Simulation summary

IGZO (#10), Li incorporated on the Zn sublattice adjacent to Si incorporated on the Ga sublattice, cation-ordered supercell, global-minimum configuration found per charge state
functional: HSE06
remark: not checked against measurements
relaxation volume for q = +1, E_F at the VBM: -0.9 Å3
V_rel (q = +1, E_F = CBM): 2.8 Å3

tantalum (#229), substitutional Si
functional: r2SCAN
defect relaxation volume (216-site supercell): -5.1 Å3
shortest defect–Ta distance: 2.84 Å
Q_Bader(Si), defect atom: -1.13 e

tungsten (#229), substitutional Pb
functional: r2SCAN
defect relaxation volume (216-site supercell): 6.0 Å3
shortest defect–W distance: 2.83 Å
Q_Bader(Pb), defect atom: -0.25 e

ordered Hf0.5Zr0.5O2 (#7), Au at an interstitial site, ordered alloy, at the energy minimum of the migration path
functional: HSE06
remark: depends on the cell's size; a rival form or path lies close; not checked against measurements
relaxation volume for q = +3, E_F at the VBM: 25.6 Å3
V_rel (q = +3, E_F = CBM): 30.8 Å3

diamond (carbon), substitutional Ti, ground-state structure at each charge state q
functional: r2SCAN
V_rel (q = 0): 11.4 Å3
strain derivative of the formation energy in charge state 0 under tensile biaxial strain in the (001) plane: -573 meV/%
strain derivative of the defect formation energy for uniaxial stress along [110] (tensile strain positive), charge state 0, minimum over defect orientations: -387 meV/%
maximum ∂E_form/∂ε over orientations, uniaxial tension along [110] with lateral relaxation, charge state 0: -179 meV/%

Ni (Fm-3m), Sn on Ni's site
functional: RPBE
remark: this method missed its lab check
Ω_rel: 9.1 Å3
strain derivative of the formation energy under tensile biaxial strain in the (111) plane: -144 meV/%
formation energy change per unit tensile strain under [100] uniaxial stress: -29 meV/%

hexagonal lanthanum oxide (#164), Sb incorporated on the La sublattice, ground-state structure at each charge state q
functional: HSE06
remark: not checked against measurements
relaxation volume for q = +2, E_F at the VBM: 1.6 Å3
V_rel (q = +2, E_F = CBM): 3.2 Å3
formation energy shift per percent of tensile biaxial (001) strain, q = +2, at E_F = E_V: 144 meV/%
minimum ∂E_form/∂ε over orientations, uniaxial tension along [100] with lateral relaxation, charge state +2, Fermi level at E_v: 20 meV/%
max. dE_f/dε over orientations (uniaxial stress ∥ [100], tensile ε > 0, q = +2, E_F = E_VBM): 27 meV/%

alpha-quartz silica, P incorporated on the Si sublattice adjacent to the O self-interstitial, ground-state structure at each charge state q
functional: HSE06
remark: not checked against measurements
relaxation volume for q = -1, E_F at the VBM: 14.2 Å3
V_rel (q = -1, E_F = CBM): -2.6 Å3
formation energy shift per percent of tensile biaxial (001) strain, q = -1, at E_F = E_V: -117 meV/%
minimum ∂E_form/∂ε over orientations, uniaxial tension along [100] with lateral relaxation, charge state -1, Fermi level at E_v: -63 meV/%
max. dE_f/dε over orientations (uniaxial stress ∥ [100], tensile ε > 0, q = -1, E_F = E_VBM): -51 meV/%